Computed values

Within ωB97M-V/SMD//B3LYP-D4, B(NH2)2–NHB(NH2)2 in aqueous solution (before the bond indicated by the dash is attacked) is found to have a B(central)–N(leaving) Wiberg index of 0.99, an IAO-derived charge of the boron center of 0.74 e, an IAO atomic charge on the departing N atom of -0.86 e, a HOMO level of -8.926 eV and an orbital energy of the possibly diffuse LUMO of 0.605 eV.